Computed values

Formula	System	Theory	Remark	E(TS) − E(separated reactants) [eV]	Backward activation energy E$_{a}$,b (adsorbed products as reference) [eV]
amorphous SiO2 with 1.4 free OH per nm²	etch step (*O)3Si(OH) + HF(g) + H2O(g) → (*O)2SiF(OH) + *OH + H2O(g) (HF breaking the Si-O back bond, with H2O as the proton's relay), at the Si that starts bonded to O at 1.62, O at 1.63, O at 1.65 and O at 1.66 Å, whose 1.66 Å bond breaks, 1.45 nm² cell	HSE06-D3(BJ)//r2SCAN+rVV10	r2SCAN+rVV10 missed its lab check on barriers; one patch of a glass that a learned potential made; one site of one small amorphous model; the surface is metastable, as it has a lower form	-0.51	2.12